First-principles data

[HSE06] BaAg6F12 (space group R-3m): calculated lowest direct bandgap = 0.55 eV, calculated band gap with SOC = 0.24 eV